Simulation summary

La2Mg4RuAg (space group Amm2)
functional: r²SCAN
states at the Fermi level per eV per atom of its element (La 5d): 1.14
states at the Fermi level per eV per atom of its element (La 4f): 0.12
states at the Fermi level per eV per atom of its element (Ru 4d): 0.64
states at the Fermi level per eV per atom of its element (Ag 4d): 0.041

silver vanadium sulfide (AgV4S8) (space group Pm)
functional: r2SCAN+rVV10
states at the Fermi level per eV per atom of its element (Ag 4d): 0.007
states at the Fermi level per eV per atom of its element (V 3d): 0.42
states at the Fermi level per eV per atom of its element (S 3p): 0.036

lanthanum trialuminide (space group P63/mmc)
functional: r²SCAN
states at the Fermi level per eV per atom of its element (La 5d): 0.63
states at the Fermi level per eV per atom of its element (La 4f): 0.13
states at the Fermi level per eV per atom of its element (Al 3p): 0.25

Sc8PtCu2 (space group C2/m)
functional: r²SCAN
states at the Fermi level per eV per atom of its element (Sc 3d): 0.55
states at the Fermi level per eV per atom of its element (Pt 5d): 0.16
states at the Fermi level per eV per atom of its element (Cu 3d): 0.053

SrLaPd4Sn2 (space group P-6m2)
functional: r²SCAN
states at the Fermi level per eV per atom of its element (Sr 4d): 0.33
states at the Fermi level per eV per atom of its element (La 5d): 0.62
states at the Fermi level per eV per atom of its element (La 4f): 0.077
states at the Fermi level per eV per atom of its element (Pd 4d): 0.27
states at the Fermi level per eV per atom of its element (Sn 5s): 0.031
states at the Fermi level per eV per atom of its element (Sn 5p): 0.81

Pd2PTe2 (space group P63/mmc)
functional: r2SCAN+rVV10
states at the Fermi level per eV per atom of its element (P 3p): 0.48
states at the Fermi level per eV per atom of its element (Pd 4d): 0.35
states at the Fermi level per eV per atom of its element (Te 5s): 0.034
states at the Fermi level per eV per atom of its element (Te 5p): 0.56

Au-In-Sn-Bi compound Au4In2SnBi (space group Fmmm)
functional: r²SCAN
states at the Fermi level per eV per atom of its element (Bi 6p): 0.63

hafnium nickel boride (HfNi4B4) (space group P42/nmc)
functional: r²SCAN
states at the Fermi level per eV per atom of its element (Hf 5d): 0.62
states at the Fermi level per eV per atom of its element (Ni 3d): 0.52
states at the Fermi level per eV per atom of its element (B 2p): 0.25

La2ScNiIr2Sn3 (space group Amm2)
functional: r²SCAN
states at the Fermi level per eV per atom of its element (Sn 5p): 0.25

Hf-Mn-Pt compound HfMn4Pt15 (space group P4/mmm)
functional: r²SCAN
states at the Fermi level per eV per atom of its element (Hf 5d): 0.27
states at the Fermi level per eV per atom of its element (Mn 3d): 0.19
states at the Fermi level per eV per atom of its element (Pt 5d): 0.75

calcium indium germanide (Ca4InGe4) (space group C2/c)
functional: r²SCAN
states at the Fermi level per eV per atom of its element (Ca 3d): 0.19
states at the Fermi level per eV per atom of its element (In 5s): 0.044
states at the Fermi level per eV per atom of its element (In 5p): 0.29
states at the Fermi level per eV per atom of its element (Ge 4s): 0.019
states at the Fermi level per eV per atom of its element (Ge 4p): 0.21

Zr-Ga compound Zr3Ga (space group Pm-3n)
functional: r²SCAN
states at the Fermi level per eV per atom of its element (Zr 4d): 1.09
states at the Fermi level per eV per atom of its element (Ga 4s): 0.036
states at the Fermi level per eV per atom of its element (Ga 4p): 0.32